DFT results

## CdIn2S4 [Fd-3m]
DFT (r2SCAN) results
mean Bader charge on cadmium atoms: 0.97 e
mean Bader charge on indium atoms: 1.47 e
mean Bader charge on sulfur atoms: -0.98 e

## SrBiRuO₆ [#163]
DFT (r2SCAN) results
mean local plus induced spin moment per Ru atom: 2.8 Bohr magnetons